DFT results

Ti2BiSe in #14
functional: r²SCAN
theoretical band-gap energy: 0.00 eV

CsKCuAs in #11
functional: r2SCAN+rVV10
formation energy: -0.45 eV atom⁻¹

Ta4CoAl in P4/mcc
functional: r²SCAN
remark: metallic, and in good metals electrons carry most of the heat
bulk-to-shear modulus ratio: 1.89
longitudinal sound velocity: 5.01 km s⁻¹
transverse sound velocity: 2.79 km s⁻¹
Debye-averaged speed of sound: 3.11 km s⁻¹
TD: 365 K
κph,min: 0.92 W/mK

CuHg(SeO3)2 in #14
functional: r²SCAN
electron DOS effective mass: 16 m_0
effective conduction band density of states (300 K): 1.6e+21 per cm³
energy separation to the next conduction band of the same spin: 0.00 eV
hole effective mass: 13 m_0
mdh*: 6.3 m_0
effective density of states for holes at T = 300 K: 4e+20 per cm³

V3Cr3Si2 in #155
functional: r²SCAN
bulk modulus: 239 GPa

α-PbO2-type MnF2
functional: r2SCAN+U
hydrostatic pressure coefficient of the energy gap: -5.0 meV/GPa
theoretical hydrostatic deformation potential of the gap (dE_g/dlnV): 0.40 eV
theoretical slope of the minimum direct gap vs. ln(V/V0): -0.16 eV
log-log slope of magnetic moment versus volume: 0.05
bulk modulus B: 79.5 GPa
observed: MnF2 (rutile, P42/mnm): bulk modulus 88.3 GPa (single crystal, 293 K, from measured elastic constants, ultrasonic light diffraction)

Y2ZrN3 in #139
functional: r²SCAN
Y-4d N(EF) per eV per Y atom: 0.23
Zr-4d N(EF) per eV per Zr atom: 0.43
N-2p N(EF) per eV per N atom: 0.066

Zr3Co2PdAl3 in #189
functional: r²SCAN
log-log slope of magnetic moment versus volume: 2.36
bulk modulus B: 140 GPa

YCuGa2Al in #119
functional: r²SCAN
per-atom electron population of the occupied Y(4d) states: 2.1
yttrium 4d band centre (filled states only, Fermi level at zero): -2.46 eV
per-atom electron population of the occupied Cu(3d) states: 9.7
copper 3d band centre (filled states only, Fermi level at zero): -3.49 eV
per-atom electron population of the occupied Ga(4s) states: 1.0
gallium 4s band centre (filled states only, Fermi level at zero): -7.45 eV

Ra2AgF8 in #71
functional: r²SCAN
magnetic moment per atom: 0.00 Bohr magnetons per atom

Y3MnGa3Ge2 in #189
functional: r²SCAN
formation energy: -0.71 eV atom⁻¹

Pd3Pt2Cu in #123
functional: r²SCAN
shortest Pd–Cu bond length: 2.61 Å
smallest palladium–palladium separation d_min: 2.76 Å
smallest platinum–platinum separation d_min: 2.76 Å